At the HSE06 level, Se substituting for Ge in alpha-PbO2-type GeO2 (Pbcn) (1 in 8) shows a substitution energy of 5.3 eV.

At the vdW-DF3-opt1 level, Tl substituting for Al (site 2 of 3) in La2PtCu3Al4 (P-4m2) (1 in 16) (remark: doubtful: it includes the strain energy of another functional's geometry) shows a substitution energy of 0.8 eV.

According to PBEsol, an indium atom occupying a gallium lattice site (In_{Ga}) in SrCaPdGa (C2) (1 in 7) has a substitution energy of 0.2 eV.

At the PBEsol level, an iodine atom occupying a selenium lattice site (I_{Se}) (next to 1 Ba, 3 Sn and 2 Sr) in BaSrSn2Se4 (P2/m) (1 in 16) shows a substitution energy of 0.7 eV.

According to PET-OMat-S (machine-learned potential), a hafnium atom occupying a molybdenum lattice site (Hf_{Mo}) in Ti3Mo2Ni (P4/mmm) (1 in 8) has a substitution energy of 0.5 eV.

According to SCAN+rVV10, a gold atom occupying a copper lattice site (Au_{Cu}) in MgPdCuO4 (Imma) (1 in 4) (remark: doubtful: it includes the strain energy of another functional's geometry) has a substitution energy of 2.8 eV.

According to HSE06, a cadmium atom occupying an indium lattice site (Cd_{In}) in damiaoite (PtIn2) (1 in 16) has a substitution energy of 0.4 eV.

According to TM, a tin atom occupying a magnesium lattice site (Sn_{Mg}) in MgRuIrGe (F-43m) (1 in 8) (remark: doubtful: it includes the strain energy of another functional's geometry) has a substitution energy of 0.0 eV.

According to vdW-DF3-opt1, Se substituting for Te (site 2 of 2) in RbScTe2 (R3m) (1 in 14) (remark: doubtful: it includes the strain energy of another functional's geometry) has a substitution energy of -0.6 eV.

At the PBEsol level, F substituting for O (site 4 of 4) in monazite-type CaSeO4 (P21/c) (1 in 16) shows a substitution energy of -0.5 eV.

According to r2SCAN, a palladium atom occupying an indium lattice site (Pd_{In}) in InP (1 in 16) has a substitution energy of 2.0 eV.

According to r²SCAN+rVV10, a vanadium atom occupying a hafnium lattice site (site 2 of 3) in Hf3ZrS7Se (Pm) (1 in 6) has a substitution energy of 3.0 eV.

According to PBEsol, a mercury atom occupying a cadmium lattice site (Hg_{Cd}) (site 5 of 6) in Cd6SSe2Te3 (Cm) (1 in 18) has a substitution energy of 0.8 eV.

According to r²SCAN+D3(BJ)-ATM, Ga substituting for In (site 2 of 3) in In5Se6 (C2/m) (1 in 15) has a substitution energy of 0.5 eV.

According to r2SCAN, a zirconium atom occupying a tantalum lattice site (Zr_{Ta}) (site 3 of 3) in Ta5W4Mo (P4/mmm) (1 in 20) has a substitution energy of 0.9 eV.

According to PBEsol, a sodium atom occupying a zinc lattice site (Na_{Zn}) in chalcopyrite ZnSiP2 (I-42d) (1 in 8) has a substitution energy of 2.0 eV.